V_O with added F near the a-SiO<sub>2</sub>/a-InGaZnO<sub>4</sub> interface, 0.7 Å deep in a-InGaZnO<sub>4</sub>, measured from interface 2
functional: DFT-r2SCAN
remark: one site in one model; a lower structure may be missing; not checked against measurements
F dissociation energy to interstitial F 3.8 Å into a-SiO<sub>2</sub>, E<sub>F</sub> at mid-gap of a-InGaZnO<sub>4</sub>: 2.22 eV
binding energy (positive if bound) relative to interstitial F 3.8 Å into the amorphous SiO<sub>2</sub>, Fermi level at the CBM of amorphous InGaZnO<sub>4</sub>: 2.22 eV